DFT results

formula, symmetry, case, functional, remark, phonon-limited resistivity 3/Tr(σ) at 295 K [μΩ·cm], "phonon-limited electron mean free path at 295 K, calculated as ρλ divided by the phonon-limited resistivity [nm]"
vanadium diphosphide (VP2), #12, axes b < c < a, r²SCAN + Boltzmann transport with electron-phonon scattering, this method missed its lab check, 64.3, 14.1